Calculated properties

HfGaGe (space group No. 63), (131) surface plane by r2SCAN (remark: on (131), next to Ga and Hf) => dissociation barrier of adsorbed H$_2$ (r2SCAN) 0.19 eV, energy of the H$_2$ dissociation transition state with the r2SCAN functional -0.21 eV
VFeB$_6$ (space group No. 59) by r2SCAN => net spin moment 0.00 μ_B/atom
Hf$_2$Al$_2$PbC$_3$ (space group No. 166) by r2SCAN => net spin moment 0.00 μ_B/atom
BaCuInS$_3$ (space group No. 63), (130) surface plane by r2SCAN+rVV10 => ionization potential (IP) 4.24 eV
K$_{16}$ZnO$_2$(CN$_2$)$_7$ (space group No. 12) by r2SCAN+rVV10 => mass per unit volume 2.34 g/cm^3, decomposition energy ΔE$_d$ (compound minus competing phases) 15 meV atom⁻¹, cohesive energy 4.31 eV atom⁻¹
Li18CaMg2Hf6Zr6N24 (space group C2/m) by r2SCAN => formation energy -1.37 eV atom⁻¹
ScHf$_3$N$_4$ (space group No. 221) by r2SCAN => average surface energy γ$_{avg}$ of the Wulff particle 1.62 J/m², fraction of the Wulff shape covered by the predominant {hkl} family 100 %, equilibrium crystal shape (ECS) flatness 1, elongation of the equilibrium morphology 1, degree of sphericity of the equilibrium crystal habit 0.81, formation energy E$_f$ of 5 nm NPs -1.833 eV atom⁻¹
BaYCuSe$_3$ (space group No. 11) by DD-r2SCANH with spin-orbit coupling => calculated band gap 1.79 eV
BiO2 (space group C2/c) by HSE06 => calculated band gap 1.81 eV [lab value: BiO2 (monoclinic, C2/c): optical gap = 2.0 eV (powder, UV-Vis diffuse reflectance)]
LiSiSe$_2$ (space group No. 2) by HSE06 => calculated direct band gap 2.94 eV, calculated electronic band gap E$_g$ with SOC included 2.77 eV
C14 HfAl$_2$ (space group No. 194), (0001) surface plane by r2SCAN => surface energy σ 1.72 J/m²
BaBe3B (space group P63/mmc) by r2SCAN (remark: the magnetic order is undecided) => maximum local magnetic moment 0.08 μ_B, net magnetization 0.05 T, absolute spin polarisation at the Fermi level 11 %
Ba6WO6F6 (space group R-3) by r2SCAN+rVV10 => mass per unit volume 5.70 g/cm^3, decomposition energy ΔE$_d$ (compound minus competing phases) 96 meV atom⁻¹, cohesive energy 5.81 eV atom⁻¹
Tm$_2$Ru$_2$Sn (space group No. 43) by r2SCAN (remark: 4f moments left out; the magnetic order is undecided) => maximum local magnetic moment 0.31 μ_B, net magnetization 0.06 T, absolute spin polarisation at the Fermi level 6 %, energy by which FM order is favored over the best competing order 2 meV per magnetic atom
BiAs$_3$O$_6$ (space group No. 212) by HSE06 => calculated direct band gap 4.50 eV
Ba3(BO3)P (space group P63/mmc) by r2SCAN => high-frequency dielectric constant ε$_∞$ (r2SCAN) 4.69
Hf$_6$Nb$_2$C$_7$ (space group No. 225) by r2SCAN => net spin moment 0.00 μ_B/atom
zinc silicon nitride (ZnSiN$_2$) (space group No. 115) by r2SCAN => net spin moment 0.00 μ_B/atom
Hf$_2$SnO$_5$ (space group No. 29) by r2SCAN => elastic shear modulus 59 GPa, Young's modulus of elasticity 142 GPa
Sr$_2$Ir$_3$Ga (space group No. 166) by r2SCAN => elastic shear modulus 49 GPa, Young's modulus of elasticity 131 GPa
Mo$_3$ZnSi$_5$ (space group No. 43) by r2SCAN => compression modulus 202 GPa
Pt$_7$Ge (space group No. 225) by r2SCAN => elastic shear modulus 46 GPa, Young's modulus of elasticity 130 GPa
YThCo$_{10}$ (space group No. 65) by r2SCAN => maximum local magnetic moment 1.86 μ_B, net magnetization 1.04 T, absolute spin polarisation at the Fermi level 65 %, energy by which FM order is favored over the best competing order 132 meV per magnetic atom
Re$_2$RuN (space group No. 187) by r2SCAN => volume 11.9 Å³/atom